ordered Ta0.5Nb0.5W (P4/mmm, No. 123) by DFT (r2SCAN) -> colour CIELAB (L*) 77, colour CIELAB (a*) 4, colour CIELAB (b*) 0.00, colour CIELAB (C*) 4
NiIr2Te4 (Fd-3m), 193Ir Mössbauer spectrum by DFT (r2SCAN) -> isomer shift against Ir metal (Ir) -0.29 mm/s